Simulation summary

With r²SCAN, we obtain for BiCoMgK₃O₆ (C2, #5) a calculated energy gap of 0.4 eV.
Calculations on wolframite-type MoMgO₄ ((001) in-plane biaxial strain of -3.6%) with r²SCAN yield an elastic strain energy of 24.45 meV per atom and an avg. in-plane stress (+ = tension) of -10.60 GPa.
Calculations on Ga₂S₂Te (I4₁md, #109) (uniaxial strain ε = -3% along [100]) with HSE03 yield a calculated energy gap of 2.7 eV.
Calculations on GaAlRh₃Fe (I4/mmm, #139) with PBEsol+SOC yield a net magnetic moment μ of 0.7 μ_B/atom.
With SevenNet-l3i5 (machine-learned potential), we obtain for CuWTi (I4mm, #107) (remark: doubtful: it relaxed to a cell whose proportions differ from the given one's by over 8%) a wavenumber of the lowest-lying optical phonon at the Brillouin zone centre (negative if imaginary) of 145.2 cm-1.
Calculations on Ir₃Rb₂CsSe₆ (Cm, #8) (in the unit cell of CsRb₂Ir₃S₆) with MACE-MPA-0 (machine-learned potential) yield a wavenumber of the lowest-lying optical phonon at the Brillouin zone centre (negative if imaginary) of 66.01 cm-1.
Calculations on NaScTe₂ (R3m, #160) with HSE yield a volume per atom of 32 Å^3/atom.
Calculations on Ca2Rh2Hg (Immm) with HSE yield a volume per atom of 22 Å^3/atom.
With PET-OMat-S (machine-learned potential), we obtain for AlBN2 (P-4m2) (at 5 GPa) a volume per atom of 8 Å^3/atom.
Calculations on ZrAgCu4 (F-43m) with r²SCAN yield a ΔHf of -0.2 eV/atom.
Calculations on K2TlAsCl6 (R3) with GGA-PBEsol yield a wavenumber of the lowest-lying optical phonon at the Brillouin zone centre (negative if imaginary) of 49.22 cm-1, an average high-frequency dielectric constant of 3.959 and an orientationally averaged refractive index in the long-wavelength limit of 1.990.
Calculations on Bi₂Sn₂Mg (Cmc2₁, #36) with GGA-PBEsol (remark: doubtful) yield a DOS within ~0.4 eV of EF of 0.436 states/eV per atom.